{"compound": "α-cristobalite SiO2(101) with a single-silanol density of 4.9 nm⁻²", "system": "reaction O-H* + Al(OMe)3 → O-Al(OMe)2* + MeOH (first ligand exchange), 1.63 nm² cell", "method": "transition-state theory on RPBE//r²SCAN+rVV10", "remark": "r2SCAN+rVV10 missed its lab check on barriers", "log_10 k(100 °C) for barrier crossing by the adsorbed reactant (k in s⁻¹)": 10.4, "log_10 k(200 °C) for barrier crossing by the adsorbed reactant (k in s⁻¹)": 10.6, "log_10 k(300 °C) for barrier crossing by the adsorbed reactant (k in s⁻¹)": 10.7, "log_10 k(400 °C) for barrier crossing by the adsorbed reactant (k in s⁻¹)": 10.7}